Compound  Space group  System  Method  Margin from the conduction edge up to the lowest empty d level by G0W0 from r2SCAN+U [eV]
delafossite CuFeO$_{2}$  R$\bar{3}$m, no. 166  start: r²SCAN+U  spin-polarised G0W0 from r²SCAN+U  0.00
orthorhombic NiO$_{6}$Pd$_{3}$  Pbam, no. 55  start: r²SCAN+U  spin-polarised G0W0 from r²SCAN+U  0.00